First-principles data

At the ωB97M-V/C-PCM//B3LYP-D4 level, the aqueous cleavage of the Si-N bond of Si(NH2)F2-N(SiH3)2 (a cluster model of silicon nitride) by HF with HCl (3 further explicit waters, etchant at 1 mol/L, its parts already together, associative path) (remark: this method missed its lab check; a structure keeps a stray imaginary mode) shows a free energy of TS5 (Si-N bond breaking) at 25 °C with respect to the separated reactants of -57.4 kJ mol⁻¹. According to ωB97M-V/C-PCM//B3LYP-D4, the aqueous cleavage of the Si-N bond of SiF2-NH in the ring SiF2NH(SiH2NH)3 (a cluster model of silicon nitride) by water (helped by H3PO4) (3 further explicit waters, etchant at 1 mol/L, associative path) (remark: this method missed its lab check; in ωB97M-V/SMD it lies below a neighboring minimum, so is no barrier from that side) has a Gibbs energy at 25 °C of transition state 5 (2 hydrogen transfers) with respect to the infinitely separated reactants of -10.2 kJ mol⁻¹ and a Gibbs energy of the sixth transition state relative to the separated reactants (3 H transfers, 25 °C) of 20.0 kJ/mol.